{"compound": "gallium(III) nitride", "system": "Mg–Be defect pair (Mg_Ga–Be_i), charge +1", "method": "r2SCAN meta-GGA", "remark": "such values missed their lab check", "initial-state N 1s binding-energy shift from the perfect crystal (mean over 2 atoms 1.5 Å from the defect's centre) [eV]": 0.56, "initial-state N 1s binding-energy shift from the perfect crystal (one atom 2.6 Å from the defect's centre) [eV]": -0.43, "initial-state N 1s binding-energy shift from the perfect crystal (one atom 2.7 Å from the defect's centre) [eV]": 1.03, "initial-state N 1s binding-energy shift from the perfect crystal (one atom 2.8 Å from the defect's centre) [eV]": -0.52, "initial-state N 1s binding-energy shift from the perfect crystal (one atom 3.0 Å from the defect's centre) [eV]": 0.42}